the first-order saddle point on the gas-phase protolysis pathway from TaH<sub>3</sub>(CH<sub>3</sub>O)<sub>2</sub> + H<sub>2</sub> to TaH<sub>4</sub>(CH<sub>3</sub>O) + CH<sub>3</sub>OH (on the singlet surface) was studied in ωB97X-D3(BJ), where its forming H–O bond length equals 1.14 Å and its BO_Mayer(H–O) of the forming bond equals 0.50.
a bilayer of GaSe-type In2SSe (S-In-In-Se from the bottom) in AbbA AccA stacking (bottom-up stacking notation, uppercase anions) was studied in optB86b-vdW (remark: not checked against measurements; sensitive to the choice of valence shells), where its total energy relative to AbbA BaaB stacking equals 85.42 meV per unit cell and its interlayer separation measured between the facing planes of atoms equals 3.707 Å.
W–O bond cleavage in WO<sub>2</sub>(OH)-OWO<sub>2</sub>OH (a cluster model of WO<sub>3</sub>) by HF<sub>2</sub>⁻ in aqueous solution (explicit solvation by 4 further H2O, 1 mol dm⁻³ etchant, mechanism in which the metal first coordinates the new ligand) was studied in LC-ωPBE-D3(BJ)/SMD//B3LYP-D4 (remark: this method missed its lab check; includes the metal's uptake of water; the metal may hold too few waters; forms with a further bridge, which can be much lower, were left out), where its Gibbs energy ΔG at 25 °C of the third intermediate referenced to the separated reactants (uncleaved bond, new ligand other than water at the metal centre) equals -90.2 kJ/mol, its ΔG(TS4) vs. separated reactants (W–O cleavage, 25 °C) equals -61.0 kJ/mol and its Gibbs free energy change from the separated reactants to the product complex at 25 °C equals -77.8 kJ/mol.
the carbon-depositing step CCHCHCC* → CHCHCC* + C* on mixed aluminum/ruthenium-terminated RuAl(110) was studied in harmonic transition-state theory on optB88-vdW//rev-vdW-DF2 (remark: the same calculation in rev-vdW-DF2 missed its lab check on barriers), where its 200 °C forward rate constant, log10(k/s⁻¹) equals -1.6, its 300 °C forward rate constant, log10(k/s⁻¹) equals 1.0, its 400 °C forward rate constant, log10(k/s⁻¹) equals 2.9 and its log10 of the reverse rate constant in s⁻¹ at 300 °C, per site at unit coverages equals 2.5.
An In atom (bonded to 5 O; 2.92 Å from the defect) at an O vacancy holding two H (charge +2; as one H on metal and a hydroxyl; the missing O was bonded to 3 In and 1 Ga; nearest metals In at 2.1 Å, Ga at 2.2 Å, In at 2.2 Å, In at 2.5 Å and In at 3.4 Å) in In-Ga-O in the amorphous phase (In:Ga at. ratio 3:1) was studied in DFT (r2SCAN) (remark: such values missed their lab check, which had only other elements; a learned potential made the glass), where its ¹¹⁵In quadrupolar coupling constant C_Q equals 200 MHz and its electric-field-gradient (EFG) asymmetry η equals 0.78.
The etch step *InF3 + *O + HF(g) + HF(g) → *InF3-F + *O-H + HF(g) (HF splitting its H-F bond over InF3 and O, with a second HF as the proton's relay) on fluorinated C-type In<sub>2</sub>O<sub>3</sub>(111), 10.1 F per nm² (at a site with one In that starts bonded to O at 2.09, O at 2.17, O at 2.29, F at 2.11, F at 2.16 and F at 2.24 Å, 1.78 nm² cell) was studied in r2SCAN+rVV10 (remark: the saddle covers only a later part of the step; the surface has many forms, and lower ones may exist), where its change in outward dipole moment per cell from the initial surface to the transition state equals 0.05 e Å.
Fe2 cluster adsorbed on clean InP(110) (most stable structure found, including reactions with the surface) was studied in r2SCAN+rVV10 (remark: this method missed its lab check; an atom lies within the surface; the lowest form lies wholly beneath the top layer; it reacts with the surface, and a lower structure may well be missing), where its binding energy per atom relative to isolated adatoms (positive = bound) equals 0.07 eV, its formation energy per metal atom (reference: bulk metal) equals 1.11 eV and its mean adsorption energy per atom relative to free atoms (positive = exothermic) equals 3.77 eV.
Within transition-state theory on r2SCAN+rVV10, a single Zn adatom at a B step (with a triangular microfacet) of Au(111) (remark: this method missed its lab check on barriers) is found to have an on-terrace surface-diffusion hopping rate per path at 25 °C of 1.8e+10 s⁻¹ and an on-terrace surface-diffusion hopping rate per path at 100 °C of 4.6e+10 s⁻¹.
Ru-segregated Ir(111)/TiN(001) coincidence interface (one impurity atom per 1.02 nm², near-coincidence match of 16:11 surface cells, in-plane rotation 4.3°, misfit accommodated by straining TiN 3.6% and 0.3%) was studied in DFT (PBEsol) (remark: the same calculation in r2SCAN missed its lab check; an idealized interface, with no sites tried inside the TiN), where its Rice-Wang embrittlement energy per solute atom, signed negative for embrittlers and positive for cohesion enhancers, solute ending up on the TiN fracture surface equals 3.47 eV.
A Ga atom (bonded to 4 O; 3.31 Å from the defect) at interstitial H (charge -1; as H on metal; nearest metals In at 1.8 Å, In at 1.9 Å, Ga at 2.6 Å, Ga at 3.0 Å and Ga at 3.1 Å) in In-Ga-O in the amorphous phase (In:Ga at. ratio 1:2) was studied in DFT (r2SCAN) (remark: such values missed their lab check; a learned potential made the glass; usually not the lowest form at this charge; includes a lasting rearrangement of the glass), where its quadrupole interaction constant C_Q of the ⁷¹Ga nucleus equals 15.6 MHz and its electric-field-gradient (EFG) asymmetry η equals 0.60.
Within detailed balance with unit sticking on r2SCAN+rVV10//rev-vdW-DF2, Rh(CH<sub>2</sub>CHCH<sub>2</sub>)(CO)<sub>2</sub> adsorbed on the Rh (100) facet (remark: the same calculation in rev-vdW-DF2 missed its lab check on binding energies) is found to have a lg(k<sub>des</sub>/s⁻¹) at T = 200 °C of -27.6, a lg(k<sub>des</sub>/s⁻¹) at T = 300 °C of -19.5 and a lg(k<sub>des</sub>/s⁻¹) at T = 400 °C of -13.9.
Within r2SCAN+rVV10 on rev-vdW-DF2 geometries, an ordered monolayer of the carboxylic acid C19H38O2 (R-COOH → RCOO* + ½ H2, R = octadecyl) on bare CoSi2(111), ending in a Si-Co-Si trilayer (coverage 5.47 molecules nm⁻², 2 per surface cell) (remark: this kind of calculation missed its lab check; such changes were mostly too negative) is found to have a change in work function after coating (Δφ) of -1.89 eV.
A Zr<sub>Nb</sub> center in niobium silicide (NbSi<sub>2</sub>) (P6<sub>2</sub>22, No. 180) was studied in RPBE on r2SCAN geometries (remark: not checked against measurements), where its Zr impurity formation energy, referenced to bulk Zr and bulk Nb equals 0.12 eV.
a bilayer of GaSe-type GaInS2 (S-Ga-In-S from the bottom) on PtSe2 in AbC BccB stacking (anion positions in capital letters, lowest plane first, strained to remove the lattice mismatch) was studied in optB86b-vdW (remark: not checked against measurements), where its absolute VBM position (referenced to the vacuum above) equals -6.084 eV and its CBM vs. vacuum (top surface) equals -4.803 eV.
Within r2SCAN+rVV10 with HSE06 band edges, interstitial Ta in rock-salt PbSe (Fm-3m) (in the growth that favours it most, with chemical potentials relative to the elements of -0.4 eV for Ta) (remark: a lower state may be missing; not checked against measurements) is found to have a formation energy in the +4 charge state with the Fermi level at the valence band maximum of 0.92 eV.
Within hybrid DFT (HSE06), the (F<sub>i</sub>–V<sub>Si</sub>) defect complex in 4H-SiC (at the h site of Si, total magnetic moment 0 μ_B for q = +1 and 1 μ_B for q = 0) (remark: the same atoms are lower as another defect; the spin is unsure) is found to have a (+/0) thermodynamic transition level above the valence band edge of 0.28 eV and a (+/0) thermodynamic transition level below the conduction band edge of 2.86 eV.
Within DFT (r2SCAN), an In atom (with a share of the trapped electrons; neighbours O at 2.09, 2.10 and 2.18 Å; nearest metal In at 2.81 Å; 2.47 Å from the defect) at an O vacancy holding one H (charge -1; as H on metal; the missing O was bonded to 3 In and 1 Zn; nearest metals Zn at 2.1 Å, In at 2.3 Å, In at 2.5 Å, In at 2.5 Å and In at 2.8 Å) in low-density a-InGaZnO<sub>4</sub> model with ρ = 5.53 g·cm⁻³ (remark: a learned potential made the glass; it may ionize in a larger cell; metals trap two of the electrons, and in HSE06 such forms are almost never as stable as charge +1) is found to have an excess s-electron population in the atomic sphere over that of the same atom in the absence of the defect of 0.15.
An ordered monolayer of the thiol C10H5F17S (R-SH → RS* + H*, R = 1H,1H,2H,2H-perfluorodecyl, H* on a surface anion) on clean β-Ga<sub>2</sub>O<sub>3</sub>(010) slab was studied in BEEF-vdW on rev-vdW-DF2 geometries (remark: not checked against measurements; the uncoated surface has a lower, rebuilt form; a small difference, which magnifies errors), where its incremental reaction energy per added molecule (1.46 → 2.91 nm⁻², negative if exothermic) equals -2.5 eV.
The (Y<sub>Al</sub>–Ga<sub>Al</sub>) defect complex in corundum (Al<sub>2</sub>O<sub>3</sub>) (charge -1, spin 1/2, about C1 symmetry, nucleus: O with 3 Al at 1.84 to 1.94 Å and 1 Ga at 1.94 Å, 1.94 Å from the atom with the most spin) was studied in hybrid DFT (HSE06) (remark: this charge is never the stable one), where its ¹⁷O isotropic hyperfine coupling constant equals -123 MHz, its electron–nuclear dipolar coupling constant T for ¹⁷O (A∥ = A<sub>iso</sub> + 2T) equals -11.9 MHz, its nuclear quadrupole coupling constant of ¹⁷O equals 1.87 MHz, its EFG asymmetry (V<sub>xx</sub> − V<sub>yy</sub>)/V<sub>zz</sub> equals 0.81, its site spin magnetisation (Voronoi-cell integration) equals 0.079 electrons and its PAW-sphere s spin population of the atom equals 0.013 electrons.
Within r2SCAN+rVV10 + transition-state theory with a kT/h prefactor, an O vacancy near an interface of the HfO<sub>2</sub>/SiO<sub>2</sub>/Si(110) stack (0.4 Å into the amorphous SiO2 from interface 3, the second interface of SiO2 with HfO2, total charge 0, reaction: Si-Si + H2 → Si-H + H-Si) (remark: one path at one site in one model; not checked against measurements) is found to have a zero-point-corrected log10 of the reverse reaction rate in s⁻¹ at 125 °C of -15.5 and a zero-point-corrected log10 of the reverse reaction rate in s⁻¹ at 400 °C of -3.7.
Within hybrid DFT (HSE06), the (Ti<sub>Zr</sub>–N<sub>O</sub>) defect complex in baddeleyite (ZrO<sub>2</sub>) (charge 0, spin 1/2, on the O site with 3 Zr at a mean 2.09 Å, about C1 symmetry, nucleus: O with 3 Zr at 2.03 to 2.18 Å, 2.82 Å from the atom with the most spin) (remark: this charge is never the stable one; the sign means little, as η is near 1) is found to have a nuclear quadrupole coupling constant of ¹⁷O of -0.77 MHz and an EFG asymmetry (V<sub>xx</sub> − V<sub>yy</sub>)/V<sub>zz</sub> of 0.96.
A N<sub>Se</sub> center in 2H-WSe<sub>2</sub> (2H polytype, at the measured lattice, charge -1, C3v symmetry, local vibrational mode: the highest of 3, 2-fold degenerate) was studied in hybrid DFT (HSE06), where its harmonic frequency equals 578 cm-1.
Within DFT (PBEsol), aluminum substituting for Si at the coincidence-matched interface of Si-terminated CoSi<sub>2</sub>(111) and bcc Ta(110) (interfacial solute density of one atom per 1.22 nm², 5:8 surface cells in coincidence at 24.7°, tantalum layer strained by 0.5% and -1.5%) (remark: the same calculation in r2SCAN missed its lab check; an idealized interface, with no sites tried inside the Ta; the conductor would break within itself first) is found to have a Rice-Wang embrittlement energy per solute atom, signed negative for embrittlers and positive for cohesion enhancers, solute ending up on the CoSi<sub>2</sub> fracture surface of 0.29 eV.
zinc- and tantalum-doped TiO<sub>2</sub> anatase (4 Zn and 8 Ta in place of titanium in 12 formula units) (most stable configuration found, cell and ions fully relaxed, P-1 symmetry) was studied in r2SCAN+rVV10 (remark: not checked against measurements), where its average Ta bond length equals 1.970 Å, its Ta effective coordination number equals 5.7, its average Zn bond length equals 2.067 Å and its Zn effective coordination number equals 5.3.